Simulation summary

Q: What does r²SCAN give for Zr<sub>5</sub>Al<sub>2</sub>Sn [I4/mcm, tetragonal]?
A: The incompressibility is 105 GPa.

Q: What does r²SCAN give for Mn<sub>2</sub>Co<sub>3</sub>Ga [P-3m1, trigonal]?
A: The incompressibility is 177 GPa.

Q: What does r²SCAN give for orthorhombic silver gallium sulfide?
A: The incompressibility is 67 GPa.
As measured, AgGaS2 (I-42d) has a bulk modulus of 66.8 GPa.

Task: estimate the r²SCAN result for Co<sub>6</sub>AlSi [P4/mmm, tetragonal].
Answer: incompressibility 208 GPa

Q: What does r²SCAN give for NiCu<sub>2</sub> [C2/m, monoclinic]?
A: The incompressibility is 181 GPa.

Q: What does r²SCAN give for NbFeAl2 [P4/mmm]?
A: The incompressibility is 147 GPa.

Q: What does r2SCAN+U give for BaNiB2O5 [P1]?
A: The incompressibility is 57 GPa.

Q: What does r²SCAN give for Cu<sub>2</sub>Au<sub>6</sub>In [C2/m, monoclinic]?
A: The incompressibility is 129 GPa.